Computed values

When Li5MgSnSb in R3m is calculated with r2SCAN+rVV10, the theoretical band-gap energy is 0.22 eV. We ran HSEsol on orthorhombic CuNa₂Sb in Cmcm, orthorhombic and found that its theoretical band-gap energy is 1.00 eV. We ran DFT-HSE06 on monoclinic indium sesquitelluride in P2₁/c, monoclinic and found that its theoretical band-gap energy is 1.54 eV. Experiment gives In2Te3 (α, F-43m) a band gap of 1.2 eV (0 K). When trigonal Al₅Bi₂Br₅Se₈ in P3m1, trigonal is calculated with DFT-HSE06, the theoretical band-gap energy is 1.57 eV. When tetragonal strontium copper tellurate in I4/m, tetragonal is calculated with DFT-HSE06, the theoretical band-gap energy is 3.57 eV. When orthorhombic beryllium carbonate in P2₁2₁2₁, orthorhombic is calculated with DFT-HSE06, the theoretical band-gap energy is 7.94 eV. We ran DFT-HSE06 on Rb4Sn3Br12 in R-3 and found that its theoretical band-gap energy is 0.77 eV. When tetragonal Cl₂Cs₂I₂Sr in I4/mmm, tetragonal is calculated with an optimally tuned hybrid with spin-orbit coupling, the theoretical band-gap energy is 6.87 eV. We ran DD-r2SCANH with spin-orbit coupling on cubic BrITl₂ in Fm3̄m, cubic and found that its theoretical band-gap energy is 1.81 eV. We ran DFT-r2SCAN on rhombohedral AlCo₃Sc₂ in R32, rhombohedral and found that its theoretical band-gap energy is 0.00 eV. When monoclinic Ag₂Mn₃O₈ in C2/m, monoclinic is calculated with r2SCAN+U, the theoretical band-gap energy is 0.00 eV. We ran DFT-HSE06 on GeSiP2 in R3m and found that its theoretical band-gap energy is 1.16 eV.